Computed values

Within r2SCAN meta-GGA, migration of the Cl interstitial in cubic TiN in #225 (stable configuration: substitutional Cl plus the N it ejects, evaluated at the highest-energy saddle for three-dimensional diffusion, 4 N and 4 Ti around Cl, host N shifted out of lattice positions) (remark: rough, from a coarse k-mesh) is found to have a relaxation volume of 26.1 Å³.
Within RPBE, a substitutional Cu impurity (CuRu) in Ru (remark: the same calculation in PBEsol missed its lab check) is found to have a relaxation volume of -0.9 Å³, a slope of the formation energy with tensile biaxial strain in the (001) plane of 35 meV/% and a slope of the formation energy with tensile strain under uniaxial stress along [100] of 13 meV/%.
Within r2SCAN meta-GGA, P incorporated on the Hf sublattice (PHf) in monoclinic HfO₂ (lowest formation energy configuration for each q) (remark: not checked against measurements) is found to have a relaxation volume (charge -1, Fermi level at the valence band top) of 7.3 Å³, a relaxation volume (charge -1, Fermi level at the conduction band bottom) of 6.5 Å³, a slope of the formation energy with tensile biaxial strain in the (001) plane (charge -1, Fermi level at the valence band top) of -65 meV/% and a slope of the formation energy with tensile strain under uniaxial stress along [100] (charge -1, Fermi level at the valence band top) of -116 meV/%.
Within DD-r2SCAN, an In vacancy (VIn) in CuAu-I ordered In₀.₅Ga₀.₅As in #115 (ordered alloy, lowest-energy configuration for each charge state) (remark: not checked against measurements) is found to have a relaxation volume (charge 0) of -19.5 Å³, a slope of the formation energy with tensile biaxial strain in the (001) plane (charge 0) of 165 meV/%, a slope of the formation energy with tensile strain under uniaxial stress along [100] of the tetragonal cell (charge 0, minimum over orientations) of 78 meV/% and a slope of the formation energy with tensile strain under uniaxial stress along [100] of the tetragonal cell (charge 0, maximum over orientations) of 83 meV/%.
Within DD-r2SCAN, Li incorporated on the Ga sublattice (LiGa) in beta-Ga₂O₃ in #12 (lowest formation energy configuration for each q) (remark: not checked against measurements) is found to have a relaxation volume (charge -1, Fermi level at the valence band top) of 1.5 Å³ and a relaxation volume (charge -1, Fermi level at the conduction band bottom) of -5.7 Å³.
Al incorporated on the Ge sublattice (AlGe) in alpha-quartz GeO₂ in #152 (lowest formation energy configuration for each q) was studied in DD-r2SCAN (remark: not checked against measurements), where its relaxation volume (charge 0) equals 4.3 Å³.
Within DD-r2SCAN, a W interstitial defect (Wᵢ) in Si (lowest formation energy configuration for each q) is found to have a relaxation volume (charge +1, Fermi level at the valence band top) of 4.8 Å³, a relaxation volume (charge +1, Fermi level at the conduction band bottom) of 2.1 Å³, a slope of the formation energy with tensile biaxial strain in the (001) plane (charge +1, Fermi level at the valence band top) of -38 meV/%, a slope of the formation energy with tensile strain under uniaxial stress along [110] (charge +1, Fermi level at the valence band top, minimum over orientations) of -18 meV/% and a slope of the formation energy with tensile strain under uniaxial stress along [110] (charge +1, Fermi level at the valence band top, maximum over orientations) of -17 meV/%.
A F interstitial defect (Fᵢ) in tetragonal CuAl₂ in #140 was studied in r2SCAN meta-GGA, where its relaxation volume (192-site supercell) equals 12.8 Å³, its distance from the defect atom to the nearest Al atom equals 1.77 Å and its Bader charge of the F defect atom equals -1.06 e.
Within r2SCAN meta-GGA, Ga incorporated on the Si sublattice (GaSi) in 3C-SiC (lowest formation energy configuration for each q) (remark: not checked against measurements) is found to have a relaxation volume (charge -1, Fermi level at the valence band top) of 4.4 Å³, a relaxation volume (charge -1, Fermi level at the conduction band bottom) of 4.9 Å³, a slope of the formation energy with tensile biaxial strain in the (001) plane (charge -1, Fermi level at the valence band top) of -85 meV/% and a slope of the formation energy with tensile strain under uniaxial stress along [110] (charge -1, Fermi level at the valence band top) of -45 meV/%.
Within r2SCAN meta-GGA, the Si–vacancy complex (SiAl–VAl) in sapphire (Al₂O₃) (lowest-energy structure on the migration pathway) (remark: not checked against measurements) is found to have a relaxation volume (charge -2, Fermi level at the valence band top) of 2.1 Å³ and a relaxation volume (charge -2, Fermi level at the conduction band bottom) of -13.8 Å³.
The Si–vacancy complex (SiTi–VTi) in anatase (TiO₂) (lowest-energy structure on the migration pathway) was studied in GGA-PBEsol (remark: a rival form or path lies close; not checked against measurements), where its relaxation volume (charge -4, Fermi level at the valence band top) equals -5.3 Å³ and its relaxation volume (charge -4, Fermi level at the conduction band bottom) equals -0.5 Å³.
Within r2SCAN meta-GGA, migration of the F interstitial in cubic Mo₃Si in #223 (highest saddle point along the three-dimensional migration path, F adjacent to 3 Mo and 2 Si) (remark: rough, from a coarse k-mesh) is found to have a relaxation volume of 11.8 Å³.
The Sn–vacancy complex (SnGa–VGa) in GaAs (lowest-energy structure on the migration pathway) was studied in HSE06 hybrid DFT (remark: a rival form or path lies close; the same calculation in r2SCAN missed its lab check), where its relaxation volume (charge -2, Fermi level at the valence band top) equals -5.9 Å³ and its relaxation volume (charge -2, Fermi level at the conduction band bottom) equals -43.4 Å³.
Vanadium incorporated on the B sublattice in c-BN (lowest formation energy configuration for each q) was studied in HSE06 hybrid DFT (remark: not checked against measurements), where its relaxation volume (charge 0) equals 10.9 Å³, its slope of the formation energy with tensile biaxial strain in the (001) plane (charge 0) equals -429 meV/% and its slope of the formation energy with tensile strain under uniaxial stress along [110] (charge 0) equals -217 meV/%.
Within r2SCAN meta-GGA, a P interstitial defect (Pᵢ) in AlN (lowest-energy structure on the migration pathway) (remark: not checked against measurements) is found to have a relaxation volume (charge -1, Fermi level at the valence band top) of 21.9 Å³ and a relaxation volume (charge -1, Fermi level at the conduction band bottom) of 15.2 Å³.
The B–vacancy complex (BGa–VN) in GaN (lowest formation energy configuration for each q) was studied in r2SCAN meta-GGA (remark: not checked against measurements), where its relaxation volume (charge +1, Fermi level at the valence band top) equals -11.6 Å³, its relaxation volume (charge +1, Fermi level at the conduction band bottom) equals -5.9 Å³, its slope of the formation energy with tensile biaxial strain in the (001) plane (charge +1, Fermi level at the valence band top) equals 380 meV/% and its slope of the formation energy with tensile strain under uniaxial stress along [100] (charge +1, Fermi level at the valence band top) equals 128 meV/%.